Simulation summary

Formula; Symmetry; Functional; Remark; Conduction-band effective mass [mₑ]
Sr2SnTiO6; P4/mmm; DFT-PBEsol; doubtful; 0.64
cubic tritin tetranitride (Sn3N4); I-43d, No. 220; DFT (LDA); doubtful: the gap is so narrow that the bands may be inverted; 0.13
monoclinic ditantalum pentoxide (Ta2O5); Cm, No. 8; DFT-PBEsol; -; 2.38
monoclinic Ga5AlP6 (gallium aluminum phosphide); Cm, No. 8; DFT-PBEsol; -; 0.20